{"formula": "CoNiSi₂", "sg": "Pmc2₁", "xc": "PET-OMat-S (machine-learned potential)", "formation energy [eV per atom]": -0.51}
{"formula": "Ru₂Ga", "sg": "Cmmm", "xc": "DFT-PBEsol", "remark": "doubtful", "formation energy [eV per atom]": 0.18}
{"formula": "PbSi₂C₃", "sg": "P6₃mc", "case": "+1.5% (112̄0) biaxial strain", "xc": "DFT-PBEsol", "remark": "doubtful: the gap is so narrow that the bands may be inverted", "hole mass (harmonic mean over directions) [m_e]": 0.449}
{"formula": "Mn₂CoB₂O₆", "sg": "Pnnm", "xc": "PBE+U", "lattice constant a [Å]": 4.627, "lattice constant b [Å]": 5.638, "lattice constant c [Å]": 8.875}
{"formula": "HgO", "sg": "P3221", "case": "+1.5% uniaxial strain along [1-100]", "xc": "HSE06@PBE", "calculated smallest direct gap [eV]": 2.388}
{"formula": "Ga₄SeS₃", "case": "two-dimensional (2D) nanosheet, ε_yy = +1.6%, other strain components zero, y in-plane and ⊥ shortest lattice vector", "xc": "DFT-PBEsol", "remark": "doubtful", "electron affinity [eV]": 3.95}
{"formula": "Ba2PbSn3O9", "sg": "P4/mmm", "case": "+2% uniaxial strain along [100]", "xc": "DFT-PBE", "volume [Å³ per atom]": 14.6}
{"formula": "beta-quartz GeO₂", "sg": "P6₂22", "xc": "revPBE", "remark": "doubtful", "hole mass (harmonic mean over directions) [m_e]": 3.323}